First-principles data

Pb substituting for Si in trigonal diiron silicide [P-3m1] (1 out of 12) was studied in r2SCAN (remark: doubtful), where its average DOS within approximately ±0.4 eV of the Fermi level equals 0.559 states/eV per atom, its spin polarisation of the electronic states near the Fermi level equals -6.18 %, its total magnetic moment per cell equals 38.22 μ_B and its highest spin magnetic moment among all atomic sites equals 2.781 μ_B.